Simulation summary

orthorhombic In2 N4 Sc1 Y1 [Pmmm], +3% uniaxial strain parallel to [001]
functional: PBE
energy relative to the unstrained cell: 9.905 meV/atom
uniaxial stress, positive in tension: 7.764 GPa

monoclinic As2 Ga3 In2 P3 [Cm], biaxially strained by -2.25% in the (100) plane, cell otherwise fixed
functional: PBE
energy relative to the unstrained cell: 12.69 meV/atom
mean in-plane stress, positive in tension: -3.836 GPa